DFT results

Calculations on In-for-Ti substitution in amorphous TiSi (arithmetic mean over sites) with r2SCAN (remark: not checked against measurements; a learned potential made the glass; some hops differ from the host atom's; sites were chosen for an easy hop of the host's atom) yield a vacancy binding energy, Eb, with a neighbouring Ti vacancy (positive if attractive) of 0.21 eV.